Simulation summary

Crystal	Symmetry	Case	Method	Remark	Result
C10H6Al2F4N4	C2/m	-	HSE06+D3	-	mean electron mass 2.81 electron masses
LaY2O4	Cmcm	-	PBEsol	-	lowest optical phonon at the zone centre (negative if imaginary) 43.00 cm⁻¹
Cs2NaLi2Br5	P1	P1 order	PET-OMat-S (machine-learned potential)	-	shear modulus (Hill average) 5.61 GPa; Young's modulus (Hill average) 14.55 GPa; highest zone-centre vibration of the computed cell 333.0 cm⁻¹; energy relative to the C2/m order 20.07 meV/atom; Poisson's ratio (Hill average) 0.297; longitudinal speed of sound in a polycrystal 2.399 km/s
Fe2Nb3V3	C2/m	-	PET-OMat-S (machine-learned potential)	-	energy of formation 0.02 eV per atom
HfSe2Te2Ti	P3m1	-	r2SCAN+D3(BJ)	doubtful: the average over energy may be far from the value at the Fermi level itself, and can even change the other way	density of states within about 0.4 eV of the Fermi level 0.347 states/eV per atom
Ga4Se3Te	Cm	-	PBEsol+D3	-	theoretical band gap 0.87 eV
Be3N2	P63/mmc	+3% biaxial strain in the (0001) plane, other dimensions held	r2SCAN	-	hole mass (harmonic mean over directions) 0.769 m_e; energy relative to the unstrained cell 21.33 meV/atom; mean in-plane stress, positive in tension 15.98 GPa
Au9Ga2Zn	P4/mmm	-	PET-OMat-S (machine-learned potential)	without LO-TO splitting	top optical phonon 128 cm⁻¹
Fe4HfTa	P-3m1	-	r2SCAN	doubtful: two programs disagree under PBEsol	net moment 1.33 μB per atom
Ga2HfMg2Rh2Zr	P-4m2	P-4m2 chemical order, 33% hetero-pairs	r2SCAN+rVV10	-	density of states within about 0.4 eV of the Fermi level 0.387 states/eV per atom
Cu2HgS2SeSiTe	P1	-1.5% (001) biaxial strain	optB88-vdW	-	theoretical smallest direct gap 0.516 eV
PbZn2O3	Immm	-	vdW-DF-cx	-	lowest optical phonon at the zone centre (negative if imaginary) -105.5 cm⁻¹
AgGaO8Se2	C2/m	-	TPSS	doubtful: it includes the strain energy of another functional's geometry	energy of formation -0.73 eV per atom
KSrSb	P63/mmc	-	LDA	-	energy of formation -0.94 eV per atom
AsNa6PS8	Pm	-2% axial strain in the [001] direction	r2SCAN	doubtful	mean electron mass 2.06 electron masses
CrPV	P-62m	-	r2SCAN	-	volume 11.8 Å³ per atom
Cl4LiLu	I41/a	-	mBEEF	-	energy of formation -2.29 eV per atom
C3H9ClSi	P21/m	8 GPa	rVV10	-	theoretical smallest direct gap 5.926 eV
C4H12I2CuN20	P4nc	-	r2SCAN+D3(BJ)	-	energy of formation 0.00 eV per atom
Mo2NbS8Zr	P-6m2	-	rev-vdW-DF2	-	energy of formation -1.14 eV per atom
C3SiSn4	R3m	-	r2SCAN	-	density of states within about 0.2 eV of the Fermi level 0.317 states/eV per atom
Cs3FO4Se	I4/mcm	-	SCAN	-	theoretical smallest direct gap 4.782 eV
Br2CSe4	Pna21	-1.5% axial strain in the [010] direction	rVV10	doubtful: it relaxed to a cell whose proportions differ from the given one's by over 8%	hole mass (harmonic mean over directions) 4.128 m_e; energy relative to the unstrained cell 0.302 meV/atom; uniaxial stress, positive in tension -0.243 GPa
O9SrTa7	P4/mmm	-	r2SCAN	-	density 11.60 g/cm³; mean distance to the nearest neighbour 2.128 Å; lattice constant a 4.181 Å; lattice constant c 12.28 Å; mean distance from the Sr site to its 12 nearest neighbours 2.865 Å
CoFeIr2	Pmmn	+1% (001) biaxial strain	PBEsol	doubtful	net moment 0.62 μB per atom
alpha-CF4	C2/c	at 3 GPa	rVV10	doubtful	hole mass (harmonic mean over directions) 5.901 m_e
Li2TaNbO6	Imm2	-	r2SCAN+rVV10	-	hole mass (harmonic mean over directions) 1.640 m_e
Al3PtRu2	P4/mmm	-	TPSS	-	volume 13.7 Å³ per atom
Co2CrNPd	P4/mmm	-	HSE06	-	density of states within about 0.2 eV of the Fermi level 0.274 states/eV per atom; spin polarisation near the Fermi level -12.99 %; largest spin moment on one atom 2.836 μB
BiKSr	P4/nmm	-	LDA	-	mean electron mass 0.16 electron masses
ErCoC	P42/mmc	-0.8% uniaxial strain along [100]	PBEsol	-	theoretical band gap 0.00 eV
CuMgSb	P63/mmc	-	PBEsol	-	energy of formation -0.12 eV per atom